DFT results

When LuAuIn (P-62m) (r2SCAN structure) is calculated with r²SCAN with spin–orbit coupling, the product of bulk resistivity and electron mean free path for current along a, with constant mean free path is 75.0 ×10⁻¹⁶ Ω m², the ρ₀λ product along c (constant mean free path approximation) is 10.8 ×10⁻¹⁶ Ω m² and the ρ×λ figure of merit (constant mean free path, from the isotropic average of the conductivity tensor) is 25.2 ×10⁻¹⁶ Ω m².
When the gas-phase dissociative electron attachment e⁻ + InCp → In + Cp⁻ is calculated with r²SCAN-D4//ωB97X-D3(BJ) (remark: not checked against measurements), the thermochemical threshold E$_{th}$(0 K) is 1.43 eV.
We ran LDA on r²SCAN+rVV10 geometries on an unsupported 6-cation-layer ZrO$_{2}$ (100) slab cleaved from the cubic Fm-3m phase (clean surface, symmetry-constrained) (remark: not checked against measurements; keeps its phase only while its symmetry is held) and found that its γ$_{surf}$ (mean of both faces) is 2.5 J m⁻², its ΔE vs. bulk monoclinic (P21/c) is 766.4 meV per cation and its magnitude of the vacuum-level step across the film is 0.00 eV.
We ran HSEsol on a substitutional sodium impurity at the gallium site in β-gallium oxide (lowest formation energy configuration for each q) (remark: not checked against measurements) and found that its charge-state -1 relaxation volume, Fermi level pinned to the valence band edge is 8.5 Å³ and its relaxation volume in charge state -1 with the Fermi level at the conduction band minimum is 1.4 Å³.
We ran HSE06 on r²SCAN+rVV10 geometries on P42/nmc tetragonal ZrO$_{2}$ containing 6.25% yttrium and 6.25% niobium on the metal sites (in-plane cell vectors of the polar phase's (001) plane scaled by 0% biaxial strain, own orientation of lowest energy, one special quasi-random Zr$_{28}$Y$_{2}$Nb$_{2}$O$_{64}$ cell) (remark: not checked against measurements) and found that its highest occupied state relative to that of the polar Pca2_1 film (anion alignment) is -0.16 eV and its conduction band minimum relative to that of the polar Pca21 film (aligned at the anions) is 0.03 eV.
We ran CCSD(T)//ωB97X-D3(BJ) on the gas-phase dissociation SiMe2(OH) → SiMe(OH) + CH3 (remark: not checked against measurements) and found that its energy required to break the bond at T = 0 K is 2.17 eV.
When interstitial Ta in monoclinic HfO2 (P21/c) (charge +2, spin 1/2, about C1 symmetry) is calculated with PBEsol on HSE06 geometries, the total hafnium spin population is 0.25 electrons, the total oxygen spin population is 0.31 electrons and the total tantalum spin population is 0.45 electrons.
When the D022 Al3Ti(112) / 7.3 F atoms per nm² / D022 Al3Ti(112) junction (sequence given from the bottom, parallel close-packed rows, twinned leads) is calculated with PBEsol + Landauer transport (remark: the same calculation in r2SCAN missed its lab check on sharp joins of pure metals; an idealized interface; its magnetic state is unsure; a lower structure may exist), the specific resistance for spin-up electrons is 5.13 fΩ m² and the spin-down channel area-specific resistance is 5.13 fΩ m².
We ran HSE06 on r²SCAN geometries on an H atom (neighbours Zn at 1.75 Å (which has 2 O), In at 1.80 Å (5 O); nearest O at 2.67 and 2.70 Å) at an O vacancy holding one H (charge -1; as H on metal; the missing O was bonded to 2 In, 1 Ga and 1 Zn; nearest metals Zn at 1.6 Å, In at 2.0 Å, In at 2.7 Å, Ga at 3.3 Å and Zn at 3.4 Å) in low-density amorphous structure of InGaZnO$_{4}$ at 5.53 grams per cubic centimetre (remark: such values missed their lab check, which had only other elements; a learned potential made the glass; metals trap two of the electrons, and in HSE06 such forms are almost never as stable as charge +1; includes a lasting rearrangement of the glass) and found that its C_Q (e²qQ/h) of ²H is 0.061 MHz and its EFG tensor asymmetry is 0.34.
When gaseous Ti(NMe2)2⁺ (doublet, cation of: bis(dimethylamido)titanium) is calculated with ωB97X-D3(BJ), the ZPE is 4.463 eV.
We ran r²SCAN+rVV10 on the reaction Ru(tmm)(CO)3 → Ru(tmm)(CO)2* + CO (Ru(tmm)(CO)3 = tricarbonyl(trimethylenemethane)ruthenium) at a full inhibitor layer of HCOOH (bound by HCOOH + NH2* → CHO2* + NH3; 4.3 per nm²) on amorphous Si$_{3}$N$_{4}$ with 4.3 NH$_{2}$ and 4.3 NH per 100 Å² of surface (simulation cell cross-section 1.16 nm²) (remark: an unconfirmed saddle; one patch of a glass that a learned potential made; the slab has a lower form) and found that its q$_{Bader}$ of the reacting N atom at the transition state is -1.93 e, its q$_{Bader}$ of the reacting Ru atom at the transition state is 0.85 e and its q$_{Bader}$ of the reacting C atom at the transition state is 1.11 e.
When an O atom (bonded to 2 Ga and 1 Zn; 3.36 Å from the defect) at interstitial H (charge +1; as a hydroxyl; nearest metals Zn at 2.5 Å, In at 2.5 Å, Zn at 2.7 Å, In at 2.8 Å and Ga at 3.5 Å) in a-InGaZnO (In:Ga:Zn = 3:1:2) is calculated with r2SCAN (remark: not checked against measurements; a learned potential made the glass; includes a lasting rearrangement of the glass; without the cell's charged background, about 0.2 eV higher per unit of positive charge; with the core hole its sign may differ), the O 1s XPS binding energy shift (initial-state approximation) referenced to the mean of all O sites in the defect-free film is 0.55 eV and the change in the atom's initial-state O 1s binding energy on introducing the defect is 0.51 eV.
We ran DLPNO-CCSD(T)/CBS//B3LYP-D4 plus ωB97M-V/SMD solvation on the reaction H$_{3}$PO$_{4}$ + Zr(OH)$_{3}$(OSi(OH)$_{3}$) → Zr(OH)$_{3}$(OP(O)(OH)$_{2}$) + Si(OH)$_{4}$ in aqueous solution (undissociated species, c = 1 mol/L, pure H2O as implicit solvent only) (remark: checked against only a few measurements) and found that its Gibbs free energy change for the reaction at 25 °C is -11.3 kJ mol⁻¹.
When the reaction AlH3* → AlH2* + H* on Al/Sc-terminated Al3Sc(111) is calculated with harmonic transition-state theory on r²SCAN+rVV10//rev-vdW-DF2 (remark: the same calculation in rev-vdW-DF2 missed its lab check on barriers), the log10(k$_{f}$/s⁻¹) at 200 °C is 13.0, the log10(k$_{f}$/s⁻¹) at 300 °C is 13.0, the log10(k$_{f}$/s⁻¹) at 400 °C is 13.0, the common logarithm of the rate constant of the back reaction in s⁻¹ per site, at 300 °C and unit coverages is 9.8 and the log10 γ at 300 °C, γ = reaction probability per gas-surface collision is 0.0.
We ran transition-state theory on RPBE with r²SCAN+rVV10's prefactor on a single iridium adatom on a pseudomorphic copper monolayer on iridium (111) (remark: not checked against measurements; the added element's arrangement is assumed; only a scale, as the barrier is under 3 kT) and found that its surface-diffusion hop rate per path, lowest-barrier direction, 400 °C is 1.8e+11 s⁻¹.
We ran HSE06 on N on O's site in HfZrO4 (Pc) (polar orthorhombic phase, Hf and Zr in alternate (001) planes, charge +2, spin 1/2, on the O site with 2 Hf and 1 Zr at a mean 2.11 Å, about C1 symmetry, nucleus: O with 2 Zr at 2.05 to 2.16 Å and 1 Hf at 2.10 Å, 2.57 Å from the atom with the most spin) and found that its ¹⁷O HFC principal value A$_{ii}$ (lowest in magnitude) is -4.17 MHz, its intermediate-magnitude principal value of the ¹⁷O hyperfine tensor is -4.51 MHz, its largest-magnitude principal value of the ¹⁷O hyperfine tensor is -20.9 MHz and its core contribution to the ¹⁷O Fermi contact term is 4.42 MHz.
When the reaction O-H* + HfCl4 → O-HfCl3* + HCl (first ligand exchange) on hydroxylated α-Al2O3(0001), with 5.1 terminal OH and 5.1 bridging OH per nm² (slab area 1.37 nm² per cell) is calculated with transition-state theory on r²SCAN+rVV10 (remark: this method missed its lab check on barriers; a higher saddle may lie on the way; other bonds change too), the log10 surface reaction rate constant (s⁻¹, from the adsorbed state, 100 °C) is -6.1, the log10 surface reaction rate constant (s⁻¹, from the adsorbed state, 200 °C) is -2.2, the log10 surface reaction rate constant (s⁻¹, from the adsorbed state, 300 °C) is 0.3 and the log10 surface reaction rate constant (s⁻¹, from the adsorbed state, 400 °C) is 2.0.
When one C atom captured by the Rh monovacancy in rhodium aluminide (Pm$\bar{3}$m) (C coordination: 4 Al + 1 Rh) is calculated with r2SCAN, the shortest C-Al interatomic distance is 2.00 Å, the shortest C-Rh interatomic distance is 2.11 Å and the distance from C to the nearest ideal Rh lattice site (vacant) is 1.14 Å.
When a kink in the A-type step on the (111) surface of copper (Fm$\bar{3}$m) (modeled as a stepped and kinked (15 13 23) surface, not reconstructed, inter-kink distance = 11.4 Å, terrace width = 8.3 Å) is calculated with PBEsol (remark: the same calculation in r2SCAN+rVV10 missed its lab check; not converged with the slab's thickness or the k-mesh), the kink creation energy is 148 meV, the average thermal kink spacing estimated at 25 °C for non-interacting kinks is 40 nm, the average thermal kink spacing estimated at 200 °C for non-interacting kinks is 5.0 nm and the average thermal kink spacing estimated at 400 °C for non-interacting kinks is 1.9 nm.
When an Rh monomer on Rh(111) is calculated with RPBE (remark: the same calculation in r2SCAN+rVV10 missed its lab check on metal adatoms; functionals disagree on its spin), the atomic adsorption energy with respect to the isolated atom (negative means binding) is -3.642 eV.
We ran CCSD(T)//ωB97X-D3(BJ) on cleavage of the GeCl$_{2}$(NH$_{2}$)–Cl bond in gas-phase GeCl$_{3}$(NH$_{2}$) (remark: not checked against measurements) and found that its energy required to break the bond at T = 0 K is 3.91 eV.
When gaseous SbH3 is calculated with PBE0-D3(BJ), the Sb-H bond distance, center to ligand is 1.708 Å, the intrinsic atomic orbital (IAO) charge of the central Sb atom is 0.26 e and the Bader charge of the central Sb atom is 0.97 e.
We ran r²SCAN ΔSCF on a Ga atom (neighbours O at 1.85, 1.91, 1.93, 1.95 and 1.96 Å; nearest metal Ga at 2.94 Å; 2.54 Å from the defect) at interstitial H (charge +1; as a hydroxyl; nearest metals Ga at 2.5 Å, Ga at 2.6 Å, In at 2.7 Å, In at 3.0 Å and In at 3.0 Å) in amorphous oxide of In and Ga in the atomic ratio 1:1 (remark: not checked against measurements; a learned potential made the glass; without the cell's charged background, about 0.2 eV higher per unit of positive charge) and found that its core-electron binding energy shift ΔCEBE of Ga 2p from the Ga mean in the defect-free film is -0.19 eV.
We ran RPBE on Ga on Pt's site in Pt (Fm-3m) (remark: the same calculation in PBEsol missed its lab check) and found that its V$_{rel}$ is -1.1 Å³, its strain derivative of the formation energy under tensile biaxial strain in the (111) plane is 11 meV/% and its dE_f/dε (uniaxial stress ∥ [100], tensile ε > 0) is 3 meV/%.